Compound & System & Method & Remark & Result \\
\hline
oxygen-vacancy–nitrogen complex near the interface of an amorphous HfO$_2$ film on amorphous InGaZn$_4$O$_7$ & distance from interface 2 into the amorphous InGaZn$_4$O$_7$: 0.9 Å & TASK & one site in one model; includes a wider rearrangement of the stack; the same calculation in HSE06 missed its lab check & (+4/-1) charge transition level above the a-InGaZn$_4$O$_7$ VBM 1.18 eV \\
V_O near the a-Al$_2$O$_3$/a-InGaZn$_4$O$_7$ interface & at a depth of 5.0 Å in amorphous InGaZn$_4$O$_7$ from interface 1, with 1 Ga and 3 Zn nearest neighbors & TASK & one site in one model; a metastable level in HSE06; the glass itself may hold the carrier; includes a wider rearrangement of the stack; the same calculation in HSE06 missed its lab check & (+1/0) charge transition level above the a-InGaZn$_4$O$_7$ VBM 0.29 eV \\